DFT results

Within harmonic transition-state theory on rev-vdW-DF2, CH2C(C)C(C)CHCHC(a) → CH2C(C)CCHCHC(a) + C(a) on the ruthenium (0001) surface (remark: this method missed its lab check on barriers) is found to have a log10(k_f/s⁻¹) at 200 °C of -0.6, a log10(k_f/s⁻¹) at 300 °C of 1.8, a log10(k_f/s⁻¹) at 400 °C of 3.5 and a 300 °C reverse rate constant per site at unit coverages, log10(k/s⁻¹) of 3.9.